In experiments on PbAl2O4 (P21), the density is 5640 kg/m³. PbAl$_2$O$_4$ (space group P6$_3$) was studied in GGA-PBE, where its mass density equals 4.94 g cm⁻³, its decomposition energy ΔE$_d$ (compound minus competing phases) equals 27 meV per atom and its E$_{coh}$ per atom equals 5.63 eV atom⁻¹.